DFT results

## elementary step acac* + N2H4* -> Hacac* + NH2NH* on the Rh(100) surface, Hacac: acetylacetone (enol), acac: acetylacetonate
harmonic transition-state theory on optB88-vdW//rev-vdW-DF2 results
remark: the same calculation in rev-vdW-DF2 missed its lab check on barriers; a lower minimum lies just before the saddle
200 °C forward rate constant per site at unit coverages, log10(k/s⁻¹): 8.9
300 °C forward rate constant per site at unit coverages, log10(k/s⁻¹): 9.5
400 °C forward rate constant per site at unit coverages, log10(k/s⁻¹): 9.8

## α-cristobalite SiO2(101) surface with 4.9 single silanol groups per nm², band of the Ru-C stretch of CH bonded to two C and Ru (one mode per cell) at the reacting site before the step O-Ru(C5H5)* + H2O + H2O → O-Ru(OH)* + CpH + H2O (earlier: RuCp2 binds at O-H and loses Cp as CpH), 1.6 nm² supercell
r2SCAN+rVV10 results
remark: less sure, as it couples to atoms that were held
share of the assigned vibration in the band: 68 %